First-principles data

DFT (r2SCAN) run on SnGe (P63/mmc), (11-20) surface, 6.2 Å film finished: workfunction = 4.55 eV
DFT-PBE run on As3 Ga4 Sb1 (P-43m, #215) finished: V/N = 25.3 Å3/atom
DFT-PBEsol run on Ni1 Si1 Ti1(110) surface (F-43m, #216), 5.9 Å film finished: mean nearest-neighbour distance = 2.320 Å, height difference between the highest and lowest nuclei in the film = 3.911 Å, closest atom–atom distance = 2.300 Å
DFT-PBEsol run on Ge2 Nb1 Ti1(010) surface (Cmmm, #65), 7.0 Å film finished: mean nearest-neighbour distance = 2.608 Å, height difference between the highest and lowest nuclei in the film = 4.736 Å, closest atom–atom distance = 2.593 Å
DFT-PBE run on Ge4 Sn1(100) surface (C2/m, #12), 12.1 Å film, hydrogen-capped finished: ionisation energy = 4.45 eV
DFT-PBE run on Cs2NaCl3 (P-3m1), neutral Na vacancy, 24-atom cell finished: net spin magnetization integrated over the cell = 0.995 μB, maximum spin magnetic moment on a single atom = 0.132 μB
DFT-PBE run on Bi1 Cu1 O1 Te1 (P4/nmm, #129), N(O), 1 in 8 finished: energy of substitution = 2.65 eV
DFT-PBEsol run on Ge1 Ni1 (R-3m, #166) finished: a = 2.809 Å, lattice parameter c = 11.21 Å, calculated density = 8.541 g/cm^3, mean nearest-neighbour distance = 2.474 Å, closest atom–atom distance = 2.474 Å
DFT-PBEsol run on S1 Se1 Ti1 (P63mc, #186), nanosheet, 1 layer finished: calculated lowest direct band-gap energy E_dir = 0.782 eV
DFT-PBE run on wurtzite-derived ZnSiN2(100) surface, 5.2 Å film finished: calculated lowest direct band-gap energy E_dir = 2.654 eV
HSEsol run on Ba1 Br1 P1 Yb1 (R3m, #160) (remark: 4f levels left out) finished: calculated lowest direct band-gap energy E_dir = 2.096 eV
rev-vdW-DF2 run on Cl1 Hf2 P1 S2 (Pm, #6), nanosheet, 1 layer (remark: doubtful) finished: ionisation energy = 5.58 eV
SevenNet-0 (machine-learned potential) run on B8 C4 La1 Nd1 (I4/mmm, #139) (remark: not the ground state; doubtful: it relaxed to a cell whose proportions differ from the given one's by over 8%) finished: VRH shear modulus G = 46.20 GPa, Hill-averaged Young's modulus = 128.8 GPa, highest Γ-point phonon frequency of the simulation cell = 1233 cm^-1, formation energy referenced to the P4/mmm phases of LaB4C2 and NdB4C2 = -1.609 meV per atom
WC run on Pb1 Se2 Sn1, nanosheet (remark: doubtful: it includes the strain energy of another functional's geometry) finished: ΔE_mix vs. isostructural 2D SnSe and 2D PbSe = 2.087 meV per atom
HSE03 run on Al2 S1 Se1, neutral V(Al) (next to 1 Al and 3 S) in a sheet, 36-atom cell (remark: doubtful) finished: ionisation energy = 6.03 eV
DFT-PBEsol run on costibite CoSbS (Pmn21), (100) surface, 3.6 Å film finished: E_vac − E_CBM = 4.60 eV
HSE06@PBE run on cubic InP(110) surface (F-43m, #216), 16.9 Å film finished: calculated electronic band gap = 1.48 eV; vs experiment: bulk InP (cubic (-43m), F-43m): band gap = 1.35 eV
DFT (LDA) run on Hf1 Nb2 O8 V1 (P2/m, #10) (remark: doubtful: it includes the strain energy of another functional's geometry) finished: ΔH_f = -3.25 eV per atom
SevenNet-l3i5 (machine-learned potential) run on C2 Hf1 Nb1 (P-6m2, #187) finished: bulk modulus = 290 GPa
vdW-DF-C09 run on Ge1 Si7 (R3, #146), neutral Si(Ge), 32-atom cell finished: DOS within ~0.4 eV of E_F = 0.124 states/eV per atom
B3LYP run on Mg3Zn2O5 (I4/mmm), (110) surface, 6.4 Å film finished: ionisation energy = 6.00 eV
DFT (LDA) run on Mo1 S5 Se5 W4 (Cm, #8), neutral S(Se) (site 4 of 5), 30-atom cell, from the pure elements (remark: doubtful: it includes the strain energy of another functional's geometry) finished: formation energy E_f = -0.62 eV
SevenNet-l3i5+D3(BJ) (machine-learned potential) run on Al1 Ga3 Sb4 (R3m, #160), Sn(Ga) (site 1 of 3), 1 in 12 finished: energy of substitution = 0.52 eV
r2SCAN+D3(BJ) run on C3 Hf1 Ta2 (I4/mmm, #139) finished: DOS within ~0.4 eV of E_F = 0.275 states/eV per atom